Calculated properties

According to r2SCAN, Si substituting for Ga in Co7Ga (Fm-3m) (1 in 4) has a density of states within about 0.4 eV of the Fermi level of 0.752 states/eV per atom, a spin polarisation near the Fermi level of -61.36 % and a largest spin moment on one atom of 1.896 μB.